Compound & Space group & Case & Theory & Remark & Result & observed \\
\hline
Ta2Te3 & P2_1/m, monoclinic & - & HSE06+D3(BJ) & - & calculated band gap 0.00 eV & - \\
Ni2Al5 & - & (001) film, thickness ≈ 10 Å, Ti substituted for the outermost Al & HISS & - & WF 3.85 eV & - \\
Ti3Al & P63/mmc & Pd substituting for Al, 1 in 6 & vdW-DF-C09 & doubtful: it includes the strain energy of another functional's geometry & ΔE_sub 0.50 eV & - \\
HfZrBi & I4mm, tetragonal & neutral vacancy on the Zr sublattice (V(Zr)), 27-atom simulation cell & rev-vdW-DF2 & - & mean density of states in a window of roughly ±0.4 eV centred on EF 0.718 states/eV per atom & - \\
monoclinic Ga2Se3 & - & - & r2SCAN+rVV10 & - & calculated largest eigenvalue gap in the neighborhood of the Fermi level 1.585 eV; calculated E_LUMO − E_HOMO 1.585 eV & band gap 1.96 eV (β, 300 K, indirect, electroabsorption) \\
ramsdellite TiO2 & Pnma & Cr substituting for Ti, 1 in 8 & r2SCAN & - & cell spin magnetic moment 2 Bohr magnetons; maximum site-projected spin moment 1.744 Bohr magnetons & - \\
La5As4Bi & R-3m, rhombohedral & - & r2SCAN & - & a 4.435 Å; unit cell dimension c 54.77 Å & - \\
WTi2VO8 & Cmmm, orthorhombic & - & MACE-MPA-0 (machine-learned potential) & not the ground state & lowest optical-branch frequency at the BZ center (negative for an imaginary mode) -50.82 1/cm & - \\
La2O & P4/mmm, tetragonal & - & BEEF-vdW & - & mean density of states in a window of roughly ±0.4 eV centred on EF 0.977 states/eV per atom & - \\
CaMg14Zr & P4/mmm, tetragonal & neutral antisite Zr on the Mg sublattice (Zr(Mg)) (site 4 of 5), 32-atom simulation cell & r2SCAN-L & - & mean density of states in a window of roughly ±0.4 eV centred on EF 0.601 states/eV per atom & - \\
Pb3SnS4(10-10) surface & R-3m, rhombohedral & d_slab = 6.0 Å & HSE06 & - & average nearest-neighbour interatomic distance 2.652 Å; geometric slab thickness excluding atomic radii 5.391 Å; minimum nearest-neighbour distance 2.416 Å & - \\
Au2Cu3In(10-10) surface & P-62m, hexagonal & d_slab = 8.5 Å & r2SCAN & - & average nearest-neighbour interatomic distance 2.558 Å; geometric slab thickness excluding atomic radii 7.122 Å; minimum nearest-neighbour distance 2.514 Å & - \\
Pt5NiCu6(001) surface & Immm, orthorhombic & d_slab = 5.7 Å & PBEsol+DMFT & - & calculated band gap 0.00 eV & - \\
Fe2AgS3 & Cmce, orthorhombic & Zn-on-Ag substitution (Zn(Ag)), on 1 of 4 sublattice sites & vdW-DF & - & mean density of states in a window of roughly ±0.4 eV centred on EF 0.786 states/eV per atom & - \\
Zr4Ta2Si5 & C2/m, monoclinic & - & r2SCAN & - & mean density of states in a window of roughly ±0.4 eV centred on EF 0.428 states/eV per atom; Voigt–Reuss–Hill shear modulus 48.79 GPa; VRH-averaged elastic modulus E 126.2 GPa; Poisson's ratio νH in the Hill approximation 0.293; longitudinal wave velocity of the polycrystalline aggregate 5.018 km s⁻¹; transverse sound velocity vt of the polycrystalline aggregate 2.715 km s⁻¹ & - \\
PuPt2Si2(100) surface & P4/nmm, tetragonal & d_slab = 8.4 Å & PBEsol & not the ground state & average nearest-neighbour interatomic distance 2.521 Å; geometric slab thickness excluding atomic radii 6.557 Å; minimum nearest-neighbour distance 2.351 Å & - \\
AuInTe2 & Pccm, orthorhombic & - & HISS & - & calculated band gap 1.53 eV & - \\
ordered Sc0.25In0.25Al0.5N & C2/m, monoclinic & - & HISS & - & calculated minimum direct band gap 3.890 eV & - \\
Sc2InHf2N5 & C2/m, monoclinic & - & HSE06 & - & mean density of states in a window of roughly ±0.4 eV centred on EF 0.189 states/eV per atom & - \\
PdPtNi4B2 & Amm2, orthorhombic & - & r2SCAN & - & mean density of states in a window of roughly ±0.4 eV centred on EF 0.701 states/eV per atom; Voigt–Reuss–Hill shear modulus 52.45 GPa; VRH-averaged elastic modulus E 146.4 GPa; formation energy referenced to the Cmcm phases of PtNi2B and PdNi2B -0.587 meV atom⁻¹; Poisson's ratio νH in the Hill approximation 0.395; longitudinal wave velocity of the polycrystalline aggregate 5.202 km s⁻¹ & - \\
AuIn(10-10) surface & P6_3/mmc, hexagonal & d_slab = 3.7 Å & HSE06 & - & calculated band gap 0.00 eV & bulk AuIn (phase not stated): band gap 0 eV (a metal, no gap) \\
Rh3Pt7 & C2/m, monoclinic & - & r2SCAN & - & volume 14.8 A^3/atom & - \\
Sc2RuZn4(100) surface & P4/nmm, tetragonal & d_slab = 13.4 Å & PET-OMat-S (machine-learned potential) & - & surface energy per unit area 1.30 J/m^2 & - \\
In3NP2(110) surface & Cmc2_1, orthorhombic & d_slab = 11.5 Å & N12 & - & E_vac − E_CBM 4.13 eV & - \\
Nb2Ir9Rh & P4/mmm, tetragonal & - & r2SCAN & - & a 3.879 Å; unit cell dimension c 11.64 Å & - \\
Li2ZnGeO4(110) surface & Pmn2_1, orthorhombic & d_slab = 8.2 Å & PBEsol & - & ionisation energy 6.12 eV & - \\
B11 TiAu & - & Rh-on-Au substitution (Rh(Au)), on 1 of 16 sublattice sites & r2SCAN & - & mean density of states in a window of roughly ±0.4 eV centred on EF 0.584 states/eV per atom & - \\
Mo2Co3Si4 & Imm2, orthorhombic & - & SevenNet-l3i5 (machine-learned potential) & - & bulk modulus B 169 GPa & - \\
La2BiO2 & I4/mmm & C substituting for O, 1 in 10 & r2SCAN+rVV10 & - & mean density of states in a window of roughly ±0.4 eV centred on EF 0.302 states/eV per atom & - \\
CuSiO3 & P2_1/m, monoclinic & Ni-on-Cu substitution (Ni(Cu)), on 1 of 6 sublattice sites & r2SCAN+rVV10 & not the ground state; doubtful: the run may have ended in a false, metastable or unconverged electronic or spin state & a 2.828 Å; length of lattice vector b 8.523 Å; unit cell dimension c 4.641 Å; mean dopant–neighbour distance over the 4 closest atoms 1.863 Å; volume change per atom 0.136 % & - \\
Ag2BiO3 & Pnn2, orthorhombic & Hg-on-Ag substitution (Hg(Ag)) (3-fold site), on 1 of 8 sublattice sites & r2SCAN & doubtful: a missing or small moment may come from starting with too little spin, or none & ΔE_sub 0.27 eV & - \\
Ba2Ag2Sn & - & (010) film, thickness: approx. 13 Å, indexing: ordered cell, substitution: Au for outermost Ag & HSE06 & - & WF 2.79 eV & - \\